Calculated properties

Crystal & Symmetry & System & Functional & Remark & Result \\
\hline
Mn6AlGe & Cmmm & elements: metals & r2SCAN & - & minimum swap energy ΔE$_{swap}$ over pairs of unlike atoms -0.04 eV \\
orthorhombic Ca$_3$Ga$_3$Si$_2$ & Cmcm, #63 & - & r2SCAN & - & ΔE$_f$ -0.5 eV per atom \\
orthorhombic HgGeTe (100) & Imm2, #44 & - & r2SCAN+rVV10 & - & surface energy per unit area 0.3 J/m² \\
tetragonal Ca$_5$Au$_3$ & I4/mcm, #140 & - & r2SCAN & - & net magnetic moment μ 0.0 μB/atom \\
rhombohedral Y$_3$Zr$_5$N$_8$ & R$\bar{3}$m, #166 & - & r2SCAN & - & net magnetic moment μ 0.0 μB/atom \\
rhombohedral Pt$_2$Se$_3$ (0001) & R$\bar{3}$m, #166 & - & r2SCAN+rVV10 & - & electron work function 5.2 eV \\
orthorhombic MgNiIn (010) & Fddd, #70 & NM calculation & r2SCAN & - & surface energy per unit area 1.2 J/m² \\
orthorhombic TiIrO$_4$ & Cmmm, #65 & - & r2SCAN & - & elongation of the equilibrium crystal shape 1.14; flatness of the minimum-surface-energy crystal shape 1.421; Wulff area ratio A$_{hkl}$/A$_{total}$ for the dominant form 35 %; surface energy weighted by Wulff facet area fractions 1.39 J/m²; E$_{form}$ (5 nm NP) -1.942 eV per atom; sphericity of the Wulff shape 0.89 \\
NiGaGe & F-43m & (100) surface, no spin & r2SCAN & - & surface energy per unit area 1.5 J/m² \\
La3InO6 & Cmc21 & interstitial Cl & r2SCAN, against HSE06's band edges & - & donor CTL below the CB minimum 2.79 eV; deepest defect transition level, from the nearer of the VBM and CBM 1.53 eV; acceptor charge transition level referenced to the VBM 1.53 eV \\
monoclinic FeTh$_5$Se$_4$ & C2/m, #12 & - & r2SCAN & - & shear modulus 39 GPa; Young's modulus 103 GPa \\
trigonal K$_4$Hf$_5$O$_{12}$ & P$\bar{3}$m1, #164 & - & r2SCAN & - & theoretical density 6.85 g/cm3; formation energy ΔE$_{cp}$ relative to the most competing phases -21 meV atom⁻¹; cohesive energy E$_c$ 6.54 eV per atom \\
trigonal CoCu & P3m1, #156 & - & r2SCAN & - & theoretical density 9.15 g/cm3; formation energy ΔE$_{cp}$ relative to the most competing phases 41 meV atom⁻¹; cohesive energy E$_c$ 4.27 eV per atom; electronic density of states at the Fermi level N(E$_F$) 0.51 per eV per atom \\
orthorhombic Hg$_2$BeTe$_3$ & Cmc2$_1$, #36 & B interstitial defect & r2SCAN+rVV10 & with the framework broken & B–host binding energy for a single guest atom -3.57 eV \\
zincblende aluminum phosphide (110) & F$\bar{4}$3m, #216 & against: Si & band alignment in G0W0 (on r2SCAN's bands) & - & E$_{vac}$ − E$_{CBM}$ (G_0W_0) 4.09 eV; CBO with respect to Si (G₀W₀) 0.53 eV; hole injection barrier from Si (G0W0) 0.79 eV; G₀W₀ limiting barrier height for carriers from silicon 0.53 eV \\
orthorhombic Ti$_3$Ru (013) & Immm, #71 & - & r2SCAN & - & electron work function 3.6 eV \\